Simulation summary

MnSc4Zr3N8 (space group R-3m), wavelength: 633, thickness: 10 by r2SCAN meta-GGA → smallest principal plasma frequency ħω_p 3.98 eV, Ep,mid/Ep,max of the three principal plasma energies 1, width of the transparency window above the lowest plasmon 0.00 eV, optical reflectance for 633 nm light 8 %, localised surface plasmon Q factor (−ε1/ε2) for 633 nm light 0.00, L* colour parameter 44
N₄TaYZr (space group Pnma) by DFT (PBEsol) → net magnetic moment μ 0.00 μB per atom